Q: What does DFT (r2SCAN) give for Be2GeSiAs3P (P1)?
A: The m$_{e}$* is 0.31 m0.